| Crystal | Space group | System | Method | Remark | Result |
|---|---|---|---|---|---|
| Zr$_{2}$NiSi$_{2}$ | #12 | point defect Sb$_\text{Si}$ (4-fold site), 1 of 12 replaced | DFT (r2SCAN) | - | electronic DOS in a window of about ±0.4 eV centered on the Fermi energy 0.520 states/eV per atom |
| molybdenum mononitride | #156 | point defect Cr$_\text{Mo}$, 1 of 18 replaced | MACE-MPA-0 (machine-learned potential) | - | energy of substitution -0.04 eV |
| InGa$_{3}$Al$_{4}$P$_{8}$ | #160 | point defect Pb$_\text{Al}$ (site 2 of 4), 1 of 12 replaced | DFT (PBEsol) | - | computed widest gap in the density of states around E$_{F}$ 0.538 eV; computed electronic gap between occupied and empty levels 0.000 eV |
| Ba2LaRuO6 | P-1 | Si substituting for Ru, 1 in 4 | DFT (PBEsol) | not the ground state | total spin moment m$_{s}$ of the cell 8 μ_B; maximum local spin moment 1.460 μ_B |